Calculated properties

Within hybrid DFT (HSE06), a (101̄0)-oriented surface of hexagonal Ti₃ZnN [No. 194] (19.6 Å film) is found to have a density of states N(E) averaged over approximately EF ± 0.2 eV of 0.344 states/eV per atom.
Within WC, the (10-10) surface of Ti2Co3Ga [P-3m1] (10.6 Å film) is found to have a density of states N(E) averaged over approximately EF ± 0.2 eV of 0.834 states/eV per atom, a spin polarisation near the Fermi level of 7.86 % and a maximum local spin moment of 0.769 μB.
Within optB86b-vdW, a (100)-oriented surface of tetragonal YTaAl [No. 129] (8.1 Å film) is found to have a density of states N(E) averaged over approximately EF ± 0.2 eV of 1.097 states/eV per atom.
Within rVV10, a free-standing 2D crystal of monoclinic Pt₂Se₃Te [No. 10] (2 layers) is found to have a density of states N(E) averaged over approximately EF ± 0.2 eV of 0.276 states/eV per atom.
tetragonal LaRuNAs [No. 129] was studied in DFT (PBEsol), where its density of states N(E) averaged over approximately EF ± 0.2 eV equals 0.448 states/eV per atom, its shear modulus (VRH average) equals 75.36 GPa, its Hill-averaged Young's modulus equals 194.5 GPa, its stiffness matrix element C11 equals 224.6 GPa, its stiffness matrix element C12 equals 98.86 GPa and its stiffness matrix element C13 equals 114.2 GPa.
Within WC, monoclinic Ni₃In₄ [No. 12] is found to have a density of states N(E) averaged over approximately EF ± 0.2 eV of 0.554 states/eV per atom.
A (112̄0)-oriented surface of rhombohedral TiCoSi₄ [No. 166] (9.0 Å film) was studied in DFT (PBEsol), where its density of states N(E) averaged over approximately EF ± 0.2 eV equals 0.549 states/eV per atom.
Within DFT (r2SCAN), a (101̄0)-oriented surface of hexagonal UIrAl [No. 189] (5.9 Å film) is found to have a density of states N(E) averaged over approximately EF ± 0.2 eV of 0.920 states/eV per atom, a spin polarisation near the Fermi level of 37.92 % and a maximum local spin moment of 2.558 μB.
Within DFT (PBEsol), rhombohedral MgRh₂Bi₄ [No. 166] is found to have a density of states N(E) averaged over approximately EF ± 0.2 eV of 0.484 states/eV per atom, a shear modulus (VRH average) of 22.97 GPa, a Hill-averaged Young's modulus of 62.75 GPa, a stiffness matrix element C11 of 107.9 GPa, a stiffness matrix element C12 of 71.19 GPa and a stiffness matrix element C13 of 63.57 GPa.
Within hybrid DFT (HSE06), a (112̄0)-oriented surface of rhombohedral NiTe [No. 160] (15.5 Å film) is found to have a density of states N(E) averaged over approximately EF ± 0.2 eV of 0.235 states/eV per atom.
A (010)-oriented surface of monoclinic HfZr₃S₆ [No. 12] (5.3 Å film) was studied in DFT (r2SCAN), where its density of states N(E) averaged over approximately EF ± 0.2 eV equals 0.438 states/eV per atom.
A slab model of the (101) surface of TaAu (about 12 Å thick ({111} on the underlying cubic axes), with V for the outermost Ta) was studied in GAM, where its density of states N(E) averaged over approximately EF ± 0.2 eV equals 0.868 states/eV per atom, its spin polarisation near the Fermi level equals 17.40 % and its maximum local spin moment equals 2.552 μB.